Task: estimate the rev-vdW-DF2 result for one Pt atom filling a single Ni vacancy 4.0 Å beneath the Ni/Si-terminated (111) facet of NiSi (lattice constants ordered b < a < c).
Answer: vertical position of Pt above the clean surface's outermost atoms -3.93 Å, off-site displacement of Pt 0.05 Å, r(Pt–nearest Si) 2.38 Å, r(Pt–nearest Ni) 2.69 Å, Pt Bader charge -1.47 e and maximum displacement of the host atoms 0.15 Å

Q: What does rev-vdW-DF2 give for substitutional Pt on one Si site 0.5 Å below the Si-terminated (112) surface of tetragonal MoSi₂?
A: The vertical position of Pt above the clean surface's outermost atoms is -0.07 Å, the off-site displacement of Pt is 0.41 Å, the r(Pt–nearest Si) is 2.36 Å, the r(Pt–nearest Mo) is 2.79 Å, the Pt Bader charge is -1.11 e and the maximum displacement of the host atoms is 0.51 Å.

Q: What does rev-vdW-DF2 give for one platinum atom incorporated on the titanium sublattice of C54-type TiSi₂ at 4.7 Å below the silicon-terminated (111) face (shortest axis a, longest axis c) (remark: the clean surface is partly reconstructed)?
A: The vertical position of Pt above the clean surface's outermost atoms is -4.81 Å, the off-site displacement of Pt is 0.13 Å, the r(Pt–nearest Si) is 2.51 Å, the Pt Bader charge is -1.14 e and the maximum displacement of the host atoms is 0.18 Å.

Q: What does rev-vdW-DF2 give for one Pt atom filling a single Al vacancy 2.2 Å beneath the Al/Ir-terminated (110) facet of IrAl?
A: The vertical position of Pt above the clean surface's outermost atoms is -2.20 Å, the off-site displacement of Pt is 0.04 Å, the r(Pt–nearest Ir) is 2.59 Å, the r(Pt–nearest Al) is 2.99 Å, the Pt Bader charge is -0.34 e and the maximum displacement of the host atoms is 0.13 Å.

Q: What does rev-vdW-DF2 give for substitutional Pt at a site 4.2 Å below the Ru(0001) surface?
A: The vertical position of Pt above the clean surface's outermost atoms is -4.20 Å, the off-site displacement of Pt is 0.01 Å, the r(Pt–nearest Ru) is 2.68 Å, the Pt Bader charge is -0.50 e and the maximum displacement of the host atoms is 0.03 Å.